Compound  Case  Theory  Remark  Result
(101)-oriented α-cristobalite SiO₂ with a single-silanol surface concentration of 4.9 × 10¹⁴ cm⁻²  N atom (in a molecule with no bond to the surface; bonded to 2 C and Hf; accepting an H bond from O; one of 3 alike) of intact adsorbed HfCp(NMe2)3, at a coverage of 0.61/nm²  HSE06 ΔSCF on r2SCAN+rVV10 geometries  its lab check passed, but had no case like this  N 1s core-level binding energy (CLBE, from the surface's pre-adsorption vacuum level, aligned to one measured peak) 403.66 eV
clean (0001) surface of β-Si₃N₄  surface N atom (bonded to H and 2 Si; 0.3 Å below the adsorbate-free surface's top heavy atom) beside reacted EtOH (split into C2H5O (on Si) and H (on N)), at a coverage of 0.67/nm²  r2SCAN ΔSCF on r2SCAN+rVV10 geometries  its lab check passed, but had no case like this; the surface is metastable, as it has a lower form; other products may be lower  N 1s core-level binding energy (CLBE, from the surface's pre-adsorption vacuum level, aligned to one measured peak) 403.40 eV; N 1s binding energy shift relative to the substrate peak 0.77 eV; initial-state term of ΔE_B(N 1s) relative to the substrate line 0.18 eV; final-state contribution to the N 1s core-level shift relative to the substrate peak 0.59 eV